Calculated properties

| compound | symmetry | theory | remark | result |
|---|---|---|---|---|
| Fe3Ga2Ge4 | Cmcm, #63 | DFT-r2SCAN | doubtful | density 7.787 g/cm³; mean distance to the nearest neighbour 2.474 Å; lattice constant a 3.594 Å; lattice constant b 13.23 Å; lattice constant c 10.72 Å; mean distance from Ge to its 7 nearest neighbours 2.552 Å |
| La2Y2PtCu3 | Pmm2 | DFT-r2SCAN | - | density 7.434 g/cm³; mean distance to the nearest neighbour 2.842 Å; lattice constant a 3.922 Å; lattice constant b 4.532 Å; lattice constant c 10.57 Å; mean distance from Y to its 7 nearest neighbours 3.033 Å |
| CuAg3Nb4O12 | P1, #1 | DFT-r2SCAN | - | density 6.618 g/cm³; mean distance to the nearest neighbour 1.976 Å; lattice constant a 5.403 Å; lattice constant b 5.586 Å; lattice constant c 7.912 Å; mean distance from Cu to its 3 nearest neighbours 2.089 Å |
| In2BiSb | P-4m2, #115 | DFT-r2SCAN | - | density 6.308 g/cm³; mean distance to the nearest neighbour 2.870 Å; mean distance from Sb to its 4 nearest neighbours 2.857 Å; mean distance from Bi to its 4 nearest neighbours 2.908 Å |
| Ti3Mo | Fm-3m, #225 | DFT-r2SCAN | doubtful | density 6.005 g/cm³; mean distance to the nearest neighbour 2.781 Å; lattice constant a 6.423 Å; mean distance from Mo to its 8 nearest neighbours 2.781 Å; mean distance from Ti to its 8 nearest neighbours 2.781 Å |
| Mg2Zn4SeS4Te | Cm | DFT-r2SCAN | - | density 3.965 g/cm³; mean distance to the nearest neighbour 2.400 Å; lattice constant a 20.75 Å; lattice constant b 4.006 Å; lattice constant c 6.890 Å; β of the conventional cell 109.3 ° |
| Nb5VNi2 | P-4m2 | DFT-r2SCAN | - | density 8.376 g/cm³; mean distance to the nearest neighbour 2.558 Å; lattice constant a 5.026 Å; lattice constant c 4.967 Å; mean distance from V to its 14 nearest neighbours 2.903 Å; mean distance from Nb to its 14 nearest neighbours 2.910 Å |
| Fe5IrCo8 | Amm2, #38 | DFT-r2SCAN | - | density 9.724 g/cm³; mean distance to the nearest neighbour 2.465 Å; lattice constant a 3.572 Å; lattice constant b 3.574 Å; lattice constant c 25.23 Å; mean distance from Ir to its 12 nearest neighbours 2.610 Å |
| Cd4OSe3 | Pmn2_1, #31 | DFT-HSE06 | - | density 5.772 g/cm³; mean distance to the nearest neighbour 2.383 Å; lattice constant a 8.316 Å; lattice constant b 7.198 Å; lattice constant c 6.753 Å; mean distance from Se to its 4 nearest neighbours 2.662 Å |
| BaPb5HfO8 | Immm, #71 | DFT-HSE06 | - | density 8.908 g/cm³; mean distance to the nearest neighbour 2.362 Å; lattice constant a 7.221 Å; lattice constant b 7.379 Å; lattice constant c 10.35 Å; mean distance from Ba to its 6 nearest neighbours 2.639 Å |
| Mo3Co5 | Cmmm, #65 | DFT-r2SCAN | - | density 10.07 g/cm³; mean distance to the nearest neighbour 2.517 Å; lattice constant a 7.284 Å; lattice constant b 7.336 Å; lattice constant c 3.594 Å; mean distance from Mo to its 12 nearest neighbours 2.582 Å |
| Li4CaSc3 | Cmmm, #65 | DFT-PBEsol | - | density 1.864 g/cm³; mean distance to the nearest neighbour 3.008 Å; lattice constant a 7.185 Å; lattice constant b 10.06 Å; lattice constant c 4.993 Å; mean distance from Ca to its 8 nearest neighbours 3.087 Å |
| SnSeO5 | C2/c, #15 | DFT-r2SCAN | - | density 4.582 g/cm³; mean distance to the nearest neighbour 1.733 Å; lattice constant a 6.996 Å; lattice constant b 8.791 Å; lattice constant c 7.185 Å; β of the conventional cell 114.4 ° |
| YCo2Ir3 | Cmmm, #65 | DFT-PBEsol | - | density 14.28 g/cm³; mean distance to the nearest neighbour 2.531 Å; lattice constant a 4.894 Å; lattice constant b 9.007 Å; lattice constant c 4.134 Å; mean distance from Co to its 6 nearest neighbours 2.458 Å |
| CaIrIn4 | Pmma, #51 | DFT-r2SCAN | - | density 8.231 g/cm³; mean distance to the nearest neighbour 2.802 Å; lattice constant a 8.717 Å; lattice constant b 4.273 Å; lattice constant c 7.491 Å; mean distance from Ca to its 13 nearest neighbours 3.453 Å |
| Ba4SnGeBi4 | Cm, #8 | DFT-r2SCAN | - | density 6.752 g/cm³; mean distance to the nearest neighbour 3.123 Å; lattice constant a 13.20 Å; lattice constant b 4.723 Å; lattice constant c 13.44 Å; β of the conventional cell 112.2 ° |
| PdCu3Ag5 | Imm2 | DFT-r2SCAN | - | density 10.19 g/cm³; mean distance to the nearest neighbour 2.670 Å; lattice constant a 3.978 Å; lattice constant b 8.276 Å; lattice constant c 8.284 Å; mean distance from Cu to its 12 nearest neighbours 2.749 Å |
| BaGe3Te4 | Pm, #6 | DFT-PBEsol | - | density 6.031 g/cm³; mean distance to the nearest neighbour 2.818 Å; mean distance from Te to its nearest neighbour 2.754 Å |
| Fe2SnPb3 | Fmm2 | DFT-r2SCAN | - | density 10.61 g/cm³; mean distance to the nearest neighbour 2.870 Å; lattice constant a 5.465 Å; lattice constant b 9.814 Å; lattice constant c 9.944 Å; mean distance from Sn to its 15 nearest neighbours 3.363 Å |
| Ba3SrCd4Sb4Br4 | Pm, #6 | DFT-PBEsol | - | density 5.520 g/cm³; mean distance to the nearest neighbour 3.000 Å; lattice constant a 8.331 Å; lattice constant b 4.815 Å; lattice constant c 13.45 Å; β of the conventional cell 101.7 ° |
| Ca2Y4Au4ZnAgIn6 | Imm2, #44 | DFT-r2SCAN | - | density 8.412 g/cm³; mean distance to the nearest neighbour 2.924 Å; lattice constant a 7.702 Å; lattice constant b 13.62 Å; lattice constant c 7.850 Å; mean distance from Ag to its 9 nearest neighbours 2.944 Å |
| LaYMo2O8 | I-4m2, #119 | DFT-r2SCAN | - | density 4.976 g/cm³; mean distance to the nearest neighbour 1.921 Å; lattice constant a 7.367 Å; lattice constant c 6.737 Å; mean distance from La to its 8 nearest neighbours 2.491 Å; mean distance from Y to its 8 nearest neighbours 2.409 Å |
| Mn4Rh4Co3IrSi4 | P-43m | DFT-r2SCAN | - | density 9.268 g/cm³; mean distance to the nearest neighbour 2.504 Å; lattice constant a 5.842 Å; mean distance from Co to its 8 nearest neighbours 2.515 Å; mean distance from Ir to its 8 nearest neighbours 2.574 Å |
| Ru4Bi7Pb | Cm | DFT-r2SCAN | - | density 11.89 g/cm³; mean distance to the nearest neighbour 2.726 Å; lattice constant a 12.51 Å; lattice constant b 6.672 Å; lattice constant c 9.340 Å; β of the conventional cell 132.0 ° |
| YCuAl | P-62m, #189 | DFT-r2SCAN | - | density 5.224 g/cm³; mean distance to the nearest neighbour 2.725 Å; mean distance from Al to its 12 nearest neighbours 2.981 Å |
| Co3NiPt4 | P1, #1 | DFT-PBEsol | - | density 16.30 g/cm³; mean distance to the nearest neighbour 2.546 Å; lattice constant a 4.597 Å; lattice constant b 5.233 Å; lattice constant c 5.237 Å; mean distance from Ni to its 12 nearest neighbours 2.628 Å |
| Ba3PbV2O8 | Amm2, #38 | DFT-r2SCAN | - | density 6.790 g/cm³; mean distance to the nearest neighbour 2.145 Å; lattice constant a 5.585 Å; lattice constant b 5.584 Å; lattice constant c 13.31 Å; mean distance from Ba to its 9 nearest neighbours 2.789 Å |
| Ta2NbW2Mo2 | Amm2 | DFT-r2SCAN | - | density 14.49 g/cm³; mean distance to the nearest neighbour 2.725 Å; lattice constant a 3.201 Å; lattice constant b 4.597 Å; lattice constant c 31.60 Å; mean distance from Ta to its 8 nearest neighbours 2.809 Å |
| Ba4Co4Si3Ge | I4mm, #107 | DFT-PBEsol | - | density 5.203 g/cm³; mean distance to the nearest neighbour 2.585 Å; lattice constant a 5.545 Å; lattice constant c 19.55 Å; mean distance from Si to its 4 nearest neighbours 2.244 Å; mean distance from Ge to its 4 nearest neighbours 2.321 Å |
| Na5HCl2F2 | C2/m | DFT-r2SCAN | - | density 2.284 g/cm³; mean distance to the nearest neighbour 2.417 Å; lattice constant a 11.88 Å; lattice constant b 3.559 Å; lattice constant c 8.823 Å; β of the conventional cell 118.8 ° |
| TaNbPt6 | Pmm2 | DFT-r2SCAN | - | density 19.20 g/cm³; mean distance to the nearest neighbour 2.777 Å; mean distance from Ta to its 12 nearest neighbours 2.802 Å; mean distance from Nb to its 12 nearest neighbours 2.803 Å |
| Cs3RbGe2Cl6Br2 | Amm2, #38 | DFT-HSE06 | - | density 3.347 g/cm³; mean distance to the nearest neighbour 2.928 Å; lattice constant a 7.507 Å; lattice constant b 7.507 Å; lattice constant c 17.64 Å; mean distance from Cs to its 9 nearest neighbours 3.711 Å |